Calculated properties

With PBE, we obtain for the C_Ge defect (next to 1 Si and 3 Sn) in ordered Sn0.25Si0.25Ge0.5 (space group No. 160) (25% C) a density of states within about 0.4 eV of the Fermi level of 0.111 states/eV per atom. With PBEsol, we obtain for the Hf_La defect in lithium lanthanum tin phosphide (LiLaSnP2) (space group No. 47) (16.7% Hf) a density of states within about 0.4 eV of the Fermi level of 0.324 states/eV per atom.